Calculated properties

1. Au4Ag3In2 (space group C2/m): PET-MAD-S 1.6 (machine-learned potential) VRH shear modulus G 15.68 GPa, Hill-averaged Young's modulus 44.30 GPa, ν (Hill average) 0.412, longitudinal sound velocity v$_l$ (polycrystalline) 2.803 km/s, transverse acoustic velocity v$_T$ in polycrystalline form 1.083 km/s, θ$_D$ from elastic constants 138.2 K
2. Pt$_4$RhPdTa$_6$ (space group No. 139): PET-MAD-S 1.6 (machine-learned potential) VRH shear modulus G 100.7 GPa, Hill-averaged Young's modulus 263.7 GPa, maximum phonon frequency at Γ (simulation cell) 217.9 cm-1, mixing enthalpy with respect to P4/mmm Ta$_3$RhPt$_2$ and P4/mmm Ta$_3$PdPt$_2$ 1.431 meV/atom, ν (Hill average) 0.309
3. BeRbI$_3$ (space group No. 12): PET-OMAD-S (machine-learned potential) VRH shear modulus G 4.53 GPa, Hill-averaged Young's modulus 11.61 GPa, ν (Hill average) 0.282, longitudinal sound velocity v$_l$ (polycrystalline) 1.883 km/s, transverse acoustic velocity v$_T$ in polycrystalline form 1.037 km/s, θ$_D$ from elastic constants 102.8 K
4. RuCuNiPt (space group No. 44): r2SCAN VRH shear modulus G 79.40 GPa, Hill-averaged Young's modulus 214.7 GPa, maximum phonon frequency at Γ (simulation cell) 244.5 cm-1, mixing enthalpy with respect to P4mm PtNiCu$_2$ and P4mm PtNiRu$_2$ 133.8 meV/atom, ν (Hill average) 0.352, longitudinal sound velocity v$_l$ (polycrystalline) 5.067 km/s
5. ZrHfCN (space group No. 156): PET-OMat-S (machine-learned potential) VRH shear modulus G 156.6 GPa, Hill-averaged Young's modulus 383.9 GPa, elastic constant C$_{11}$ 442.1 GPa, elastic constant C$_{12}$ 128.1 GPa, elastic constant C$_{13}$ 135.5 GPa, elastic constant C$_{33}$ 417.4 GPa
6. RbScHgBr6 (space group P312): PET-OMAD-S (machine-learned potential) VRH shear modulus G 3.40 GPa, Hill-averaged Young's modulus 9.30 GPa, elastic constant C$_{11}$ 25.08 GPa, elastic constant C$_{12}$ 15.09 GPa, elastic constant C$_{13}$ 10.48 GPa, elastic constant C$_{33}$ 8.93 GPa
7. CuY$_2$As$_2$ (space group No. 194): PBEsol VRH shear modulus G 60.15 GPa, Hill-averaged Young's modulus 149.5 GPa, elastic constant C$_{11}$ 186.4 GPa, elastic constant C$_{12}$ 67.83 GPa, elastic constant C$_{13}$ 62.41 GPa, elastic constant C$_{33}$ 128.3 GPa
8. W$_4$CrSc (space group No. 8): PET-OMat-S (machine-learned potential) VRH shear modulus G 79.50 GPa, Hill-averaged Young's modulus 212.2 GPa, maximum phonon frequency at Γ (simulation cell) 289.7 cm-1, mixing enthalpy with respect to C2/m ScCr$_5$ and C2/m ScW$_5$ 4.332 meV/atom, ν (Hill average) 0.335, longitudinal sound velocity v$_l$ (polycrystalline) 4.720 km/s
9. Ba2AgZn3Sb4 (space group P-4m2): HSE06 VRH shear modulus G 18.39 GPa, Hill-averaged Young's modulus 49.01 GPa, elastic constant C$_{11}$ 74.82 GPa, elastic constant C$_{12}$ 42.13 GPa, elastic constant C$_{13}$ 30.62 GPa, elastic constant C$_{33}$ 82.24 GPa
10. GaZn$_2$AgS$_2$Se$_2$ (space group No. 8): SevenNet-0 (machine-learned potential) VRH shear modulus G 17.86 GPa, Hill-averaged Young's modulus 48.30 GPa, ν (Hill average) 0.352, longitudinal sound velocity v$_l$ (polycrystalline) 4.048 km/s, transverse acoustic velocity v$_T$ in polycrystalline form 1.934 km/s, θ$_D$ from elastic constants 227.5 K
11. Hg$_4$Cd$_4$TeS$_7$ (space group No. 1): PET-OMat-S (machine-learned potential) VRH shear modulus G 15.40 GPa, Hill-averaged Young's modulus 41.72 GPa, maximum phonon frequency at Γ (simulation cell) 265.8 cm-1, mixing enthalpy with respect to I$\bar{4}$2d CdHgS$_2$ and I$\bar{4}$2d CdHgTe$_2$ 13.12 meV/atom, ν (Hill average) 0.355, longitudinal sound velocity v$_l$ (polycrystalline) 3.373 km/s
12. YbHO$_2$ (space group No. 11): PBEsol VRH shear modulus G 68.40 GPa, Hill-averaged Young's modulus 174.5 GPa, ν (Hill average) 0.276, longitudinal sound velocity v$_l$ (polycrystalline) 5.104 km/s, transverse acoustic velocity v$_T$ in polycrystalline form 2.839 km/s, θ$_D$ from elastic constants 435.8 K